Calculated properties

Calculations on ordered PbSe0.25Te0.75 (#166) with GGA-PBEsol yield a volume of 32.1 Å³ per atom.

With HSE06+D3(BJ), we obtain for Mg6TeS5 (#8) a volume of 23.6 Å³ per atom.

With r2SCAN meta-GGA, we obtain for CdPb3S4 (#12) a volume of 25.1 Å³ per atom.

Calculations on ordered TlCd0.5Zn0.5F3 (#123) (-1.2% biaxial strain in the (001) plane) with SevenNet-0 (machine-learned potential) yield a volume of 16.4 Å³ per atom.